Computed values

We ran SevenNet-l3i5 (machine-learned potential) on Al3PAs2 (P3m1) and found that its lowest optical phonon at the zone centre (negative if imaginary) is 44.34 cm⁻¹.